1. Sr2CdBi2 (Cmc21): hybrid DFT (HSE06) calculated VBM–CBM gap 0.46 eV
2. SbN2SeS (C2/m, no. 12): HSE12s calculated VBM–CBM gap 0.00 eV